Computed values

beta-Si3N4 (P63/m), Nb substituting for Si, 1 in 18 by PBEsol => net spin moment of the cell 1 μB